At the HSE06 hybrid DFT level, a vacancy of Ga next to interstitial H in beta-Ga2O3 in C2/m (charge -1, spin 1/2, on the Ga site with 4 O at a mean 1.84 Å, about Cs symmetry, nucleus: Ga with 4 O at 1.82 to 1.86 Å, 4.27 Å from the atom with the most spin) (remark: the isotropic part lacks core polarization) shows an isotropic ⁶⁹Ga hyperfine coupling a of -4.06 MHz and an axial ⁶⁹Ga hyperfine coupling b (A∥ = a + 2b) of 0.39 MHz.
According to PBEsol on HSE06 geometries, interstitial fluorine (F_i) in wurtzite gallium mononitride (charge 0, spin 1/2, about Cs symmetry, nucleus: Ga with 4 N at 1.93 to 1.95 Å, 4.1 Å from the atom with the most spin, mean of 2 alike) (remark: this charge is never the stable one; the isotropic part lacks core polarization) has an isotropic ⁶⁹Ga hyperfine coupling a of -2.09 MHz and an axial ⁶⁹Ga hyperfine coupling b (A∥ = a + 2b) of 2.40 MHz.
At the PBEsol on HSE06 geometries level, a silicon-on-gallium substitution next to an indium monovacancy (SiGa–VIn) in InGaZnO4 (indium gallium zinc oxide) in P2/m, no. 10 (Ga and Zn ordered in rows, charge -1, spin 1/2, on the In site with 6 O at a mean 2.19 Å, about C1 symmetry, nucleus: Ga with 5 O at 1.87 to 2.15 Å, 4.79 Å from the atom with the most spin) (remark: the isotropic part lacks core polarization) shows an isotropic ⁶⁹Ga hyperfine coupling a of -9.08 MHz and an axial ⁶⁹Ga hyperfine coupling b (A∥ = a + 2b) of 0.36 MHz.